Simulation summary

| Compound | Space group | System | Method | Remark | Result |
|---|---|---|---|---|---|
| N2S3Cl2 | - | sheet | r²SCAN | doubtful | E_vac − E_VBM 6.38 eV |
| LaAlS3 (lanthanum aluminum sulfide) | R-3c | - | rSCAN | - | conduction-band effective mass 0.73 m0 |
| HfTi4C2N3 | I4mm | - | GGA-PBEsol | - | enthalpy of formation -1.52 eV atom⁻¹ |
| V2SnPtS7Te | Cm | - | SevenNet-0 (machine-learned potential) | - | cell volume per atom 21.2 Å³ per atom |
| Y6SbP2S3 | P-1 | - | WC | - | DOS near EF (about ±0.4 eV) 0.326 states/eV per atom |
| SrNi4O8 (strontium nickel oxide) | R-3m | Hf_Ni defect (site 1 of 2), substitution level 1/8 | r²SCAN | - | DOS near EF (about ±0.4 eV) 0.309 states/eV per atom; DOS spin polarization near EF 67.13 %; net spin magnetization integrated over the cell 3.985 μ_B; largest single-site spin moment (m_max) 0.902 μ_B |
| Cd2HgTe3 (cadmium mercury telluride) | Cc | - | GGA-PBEsol | - | calculated minimum direct energy gap 0.146 eV |
| hexagonal YGaO3 | P63cm | S substituting for O (site 3 of 4), 1 in 18 | HSE | - | lattice constant a 6.189 Å; lattice parameter c 11.61 Å; mean dopant–nearest-neighbour distance 2.197 Å; ΔV/V (per-atom volumes) 4.556 % |
| chalcopyrite ZnGeAs2 | I-42d | Rh_Zn defect, substitution level 1/8 | r²SCAN | doubtful | energy of substitution 0.96 eV |
| Hf2Ti2VSe10 (hafnium titanium vanadium selenide) | C2/m | - | r²SCAN+D3(BJ) | - | net magnetic moment μ 0.09 Bohr magnetons per atom |
| Cm3CdO4 | R-3m | neutral Cm_Cd defect, 32-atom simulation cell | GGA-PBEsol | doubtful | DOS near EF (about ±0.4 eV) 0.530 states/eV per atom; DOS spin polarization near EF -1.15 % |
| Cs2CdS2 (cesium cadmium sulfide) | Ibam | Br_S defect, substitution level 1/12 | r²SCAN | - | net spin magnetization integrated over the cell 1 μ_B; largest single-site spin moment (m_max) 0.189 μ_B |